| Crystal | Space group | Method | c_V(298 K) [J g⁻¹ K⁻¹] |
|---|---|---|---|
| Ga1 O6 Sc1 Zn3 | R3m | r2SCAN | 0.524 |
| Cd1 Cl1 O3 V1 | Pnma | r2SCAN | 0.480 |
| O3 Sc1 V1 | Pnma | r2SCAN+U | 0.653 |
| MoSBr | F-43m | r2SCAN | 0.318 |